Simulation summary

transition-state theory with Eckart tunneling on PBE0-D3(BJ)//ωB97X-D3(BJ) gives the gas-phase oxidative addition Ir(C2H4)Cp + NH3 → IrH(C2H4)(NH2)Cp (remark: the same calculation in ωB97M-V missed its lab check on rates; overstated, as the saddle lies below the reactants; may be far slower at low pressure) a log10 of the rate constant in cm³ molecule⁻¹ s⁻¹ (100 °C, high-pressure limit) of -12.9, a log10 of the rate constant in cm³ molecule⁻¹ s⁻¹ (200 °C, high-pressure limit) of -13.0, a log10 of the rate constant in cm³ molecule⁻¹ s⁻¹ (300 °C, high-pressure limit) of -13.0 and a log10 of the rate constant in cm³ molecule⁻¹ s⁻¹ (400 °C, high-pressure limit) of -13.0.
DFT-r2SCAN predicts that polar o-phase Hf0.5Zr0.5O2 (Pca2_1) doped with Al on 6.25% of cation sites, with 1.56% of the O sites vacant for charge compensation and a further 3.12% vacant uncompensated (zero external stress, one Hf15Zr15Al2O61 SQS supercell, one domain, index 1 for the long axis and 3 for the polar axis, pointing along P relative to fluorite) (remark: not checked against measurements; uncertain, as one strain is very soft) has a piezoelectric constant d33 of -3.2 pm/V, a piezoelectric constant d31 of -6.8 pm/V, a piezoelectric constant d32 of -0.3 pm/V, a piezoelectric constant d15 of -9.0 pm/V and a piezoelectric constant d24 of 12.8 pm/V.
r2SCAN ΔSCF on HSE06 geometries gives an O atom (bonded to 2 Si at 1.64 to 1.65 Å with an angle of 130°; 2.8 Å from the defect's centre; 0.8 Å into the amorphous SiO2 from the interface at the Si face (0001) of 4H-SiC) at a C dangling bond (backed by three C, a C on a Si site of the top layer) with added OH (charge 0; 0.2 Å into the amorphous SiO2 from the interface at the Si face (0001) of 4H-SiC) in a stack of 4H-SiC/SiO2 heterostructure formed on the polar faces (model no. 4) (remark: atoms' shifts narrowly missed their lab check; one small model of the interface) a core-level O 1s binding-energy shift (relative to the same atom without the defect) of 0.15 eV.
ωB97M-V//PBE0-D3(BJ) predicts that gaseous [Mo(NH2)4]2 (remark: spin-contaminated) has a ground-state spin multiplicity of 1.
r2SCAN+rVV10//rev-vdW-DF2 predicts that SiCl2N(CH3)2* → N(CH3)2* + SiCl2* on Ni/Si-terminated NiSi(111) (remark: not checked against measurements) has a reaction energy (each species adsorbed separately) of 0.09 eV.
DFT-r2SCAN predicts that the polar Pca2₁ phase of HfO2 with 3.12 cat.% Sr and compensating vacancies on 1.56% of O sites (film constrained in plane to the (001) net of the polar phase, biaxially strained by -1%, own lowest-energy orientation, alloy modeled by one Hf31SrO63 SQS) (remark: not checked against measurements) has a shortest edge of the pseudocubic cell of 4.985 Å, a middle edge of the pseudocubic cell of 5.115 Å and a longest edge of the pseudocubic cell of 5.207 Å.
DFT (LDA) predicts that polar orthorhombic ZrO2 whose cation sites are 6.25% Gd and 3.12% Ti, with 1.56% of the O sites vacant to compensate (zero external stress, one Zr29Gd2TiO63 SQS supercell, one domain, index 1 for the long axis and 3 for the polar axis, pointing along P relative to fluorite) (remark: not checked against measurements; uncertain, as one strain is very soft) has a piezoelectric constant d33 of -3.0 pm/V, a piezoelectric constant d31 of 0.7 pm/V, a piezoelectric constant d32 of -3.0 pm/V, a piezoelectric constant d15 of -0.6 pm/V and a piezoelectric constant d24 of 11.4 pm/V.
DFT-r2SCAN predicts that an O atom (bonded to 3 In; 2.74 Å from the defect) at interstitial H (charge -1; as H on metal; nearest metals In at 1.8 Å, In at 1.9 Å, Zn at 2.8 Å, Zn at 3.0 Å and Zn at 3.3 Å) in amorphous InGaZnO4 of low density (5.24 g/cm³) (remark: such values missed their lab check; a learned potential made the glass; usually not the lowest form at this charge; includes a lasting rearrangement of the glass) has a quadrupole coupling C_Q of ¹⁷O of 4.90 MHz and a field-gradient asymmetry η of 0.35.
r2SCAN+rVV10 gives polar orthorhombic HfO2 whose cation sites are 6.25% Y and 6.25% Gd, with 3.12% of the O sites vacant to compensate (zero external stress, one Hf28Y2Gd2O62 SQS supercell, one domain, index 1 for the long axis and 3 for the polar axis, pointing along P relative to fluorite) (remark: not checked against measurements) an elastic constant C11 of 349 GPa, an elastic constant C22 of 382 GPa, an elastic constant C33 of 386 GPa, an elastic constant C23 of 133 GPa, an elastic constant C13 of 118 GPa and an elastic constant C12 of 150 GPa.
DFT-r2SCAN gives a Ga atom (neighbours O at 1.82, 1.85, 1.86 and 1.87 Å; nearest metal Ga at 3.05 Å; 4.58 Å from the defect) at an O vacancy (charge +1; the missing O was bonded to 3 Ga; nearest metals Ga at 1.8 Å, Ga at 2.0 Å, Ga at 2.5 Å, In at 3.4 Å and Ga at 3.9 Å) in In-Ga-O in the amorphous phase (In:Ga at. ratio 1:1) (remark: not checked against measurements; a learned potential made the glass; it may ionize in a larger cell; this method's Ga and In couplings were 30 to 70% too small in two measured radicals; the isotropic part lacks core polarization; this form is never the stable one in HSE06) an isotropic ⁶⁹Ga hyperfine coupling of 130 MHz, a principal ⁶⁹Ga hyperfine value (smallest in size) of 127 MHz, a principal ⁶⁹Ga hyperfine value (middle in size) of 127 MHz and a principal ⁶⁹Ga hyperfine value (largest in size) of 137 MHz.
DFT-HSE06 predicts that substitutional Cu on the Si site in Si2N2O (disilicon dinitride oxide) in Cmc21 (charge -1, spin 1, about C1 symmetry, nucleus: Cu with 1 O at 1.82 Å and 3 N at 1.87 to 1.91 Å, part of the defect and with the most spin) (remark: transition-metal guests' couplings missed their lab check; the orbital term is left out, and may be large) has an axial ⁶³Cu hyperfine coupling b (A∥ = a + 2b) of -37.1 MHz.
CCSD(T)//ωB97X-D3(BJ) gives the Br-loss channel forming AlH2⁻ in DEA to gaseous AlH2Br (remark: not checked against measurements) a thermochemical threshold energy at 0 K of 3.31 eV.